Simulation summary

monoclinic Sc2GaAl3N6 [Cm, monoclinic] by PBE (remark: doubtful: it includes the strain energy of another functional's geometry) => energy of mixing from GaAlN2 and ScAlN2 in the R3m structure 14.31 meV/atom